ordered Sb₂Se₀.₇₅S₂.₂₅ (space group P-1) / r²SCAN+rVV10 / density 4.91 g/cm^3 / formation energy with respect to competing phases 4 meV/atom / cohesive energy of the solid 3.22 eV per atom
SrCoRuO₅ (space group C2/c) / r²SCAN+U / density 5.29 g/cm^3 / formation energy with respect to competing phases 37 meV/atom
V64ZnSi31C32 (space group P-6m2) / DFT (r2SCAN) / density 5.31 g/cm^3 / formation energy with respect to competing phases 41 meV/atom / cohesive energy of the solid 5.97 eV per atom / density of states at the Fermi energy 0.49 per eV per atom
Hf₃Zn₂Ga₁₀Al (space group C2) / r²SCAN+rVV10 / density 8.69 g/cm^3 / formation energy with respect to competing phases 44 meV/atom / cohesive energy of the solid 3.88 eV per atom / density of states at the Fermi energy 0.25 per eV per atom
BaPt2S3 (space group P41212) / DFT (r2SCAN) / density 7.20 g/cm^3 / formation energy with respect to competing phases 0 meV/atom / cohesive energy of the solid 4.88 eV per atom
InPS₄ (space group I-4) / r²SCAN+rVV10 / density 3.16 g/cm^3 / formation energy with respect to competing phases 1 meV/atom / cohesive energy of the solid 3.58 eV per atom; vs experiment: density = 3.177 g/cm³ (tetragonal, calculated from X-ray cell)
SbS₂ (space group C2/m) / r²SCAN+rVV10 / density 4.29 g/cm^3 / formation energy with respect to competing phases 6 meV/atom / cohesive energy of the solid 3.22 eV per atom
Y₅HfN₆ (space group C2/m) / DFT (r2SCAN) / density 6.99 g/cm^3 / formation energy with respect to competing phases -13 meV/atom / cohesive energy of the solid 6.63 eV per atom / density of states at the Fermi energy 0.12 per eV per atom
YSc₂AsTe₃ (space group P2₁/m) / r²SCAN+rVV10 / density 5.39 g/cm^3 / formation energy with respect to competing phases 77 meV/atom / cohesive energy of the solid 4.83 eV per atom / density of states at the Fermi energy 0.09 per eV per atom
famatinite Cu₃SbS₄ / r²SCAN+rVV10 / density 4.79 g/cm^3 / formation energy with respect to competing phases 18 meV/atom / cohesive energy of the solid 3.73 eV per atom; vs experiment: density = 4.687 g/cm³ (famatinite, 299 K, X-ray density)
PdBe₁₆Sn₈Ge₇As₃₂ (space group P2) / DFT (r2SCAN) / density 5.09 g/cm^3 / formation energy with respect to competing phases 41 meV/atom / cohesive energy of the solid 3.50 eV per atom / density of states at the Fermi energy 0.11 per eV per atom
DyRhGe (space group Pnma) / DFT (r2SCAN) / density 10.08 g/cm^3 / formation energy with respect to competing phases -30 meV/atom / density of states at the Fermi energy 0.40 per eV per atom